Simulation summary

| Formula | Case | Theory | Remark | Result |
|---|---|---|---|---|
| ferroelectric orthorhombic hafnium dioxide | Au at an interstitial site | DFT-HSE06 | the guest may have taken a host atom's site; this charge state isn't settled | d_NN(Au–O) at q = -3 2.46 angstrom |
| β-gallia | Ga-site Au, on the 4i site with 6 O neighbours at a mean 2.00 Å | DFT-r2SCAN | - | d_NN(Au–O) at q = -2 2.04 angstrom; off-center distance of the Au dopant, charge state -2 1.08 angstrom |